Computed values

Within MVS, silicon disulfide in P6$_{3}$22, No. 182 is found to have an electron effective mass of 0.54 m_e.
Within HSE06+D3, S in C2/c (+3% shear strain between [010] and [001]) is found to have an electron effective mass of 0.53 m_e.
SnAl$_{2}$BaO$_{6}$ in R$\bar{3}$, No. 148 (lattice fixed to that of BaAl$_{2}$PbO$_{6}$) was studied in HLE16, where its electron effective mass equals 0.58 m_e.
NaScAg2Cl6 in R3 (at 3 GPa) was studied in optPBE-vdW (remark: doubtful), where its electron effective mass equals 2.45 m_e.
CdMg4S2Se3 in Imm2 was studied in r2SCAN, where its electron effective mass equals 0.24 m_e.
Within optB88-vdW, RhLiCs$_{2}$F$_{6}$ in Fm$\bar{3}$m, No. 225 is found to have an electron effective mass of 2.64 m_e.
Within r2SCAN, NaBaOH in P4/nmm is found to have an electron effective mass of 0.54 m_e.
Within r2SCAN, Ga$_{2}$BaSe$_{4}$ in Cccm, No. 66 ((010)-plane biaxial strain: +1.5%) is found to have an electron effective mass of 0.40 m_e.
Within LDA (VWN), Te2O2SeS in Pm is found to have an electron effective mass of 0.27 m_e.
Within r2SCAN, Zn$_{6}$MgSe$_{5}$Te$_{2}$ in R3m, No. 160 is found to have an electron effective mass of 0.13 m_e.
Within rev-vdW-DF2, C$_{34}$H$_{20}$F$_{4}$O$_{2}$ in P$\bar{1}$, No. 2 (remark: doubtful: the result may have an error that comes from the set-up or the analysis) is found to have an electron effective mass of 2.66 m_e.
Within HSE06, ScCuSe$_{2}$ in P3m1, No. 156 is found to have an electron effective mass of 0.75 m_e.
Within r2SCAN, TlLiO in Pmmn, No. 59 is found to have an electron effective mass of 0.44 m_e.
Within r2SCAN, Al$_{6}$Ba$_{4}$O$_{12}$S in I$\bar{4}$3m, No. 217 is found to have an electron effective mass of 0.43 m_e.
Within HSE06, ordered Cd$_{0.5}$Hg$_{0.5}$BeTe$_{2}$ in I$\bar{4}$2m, No. 121 is found to have an electron effective mass of 0.27 m_e.
ordered Sn$_{2.5}$Si$_{0.5}$N$_{4}$ in R$\bar{3}$m, No. 166 was studied in GLLB-SC, where its electron effective mass equals 0.15 m_e.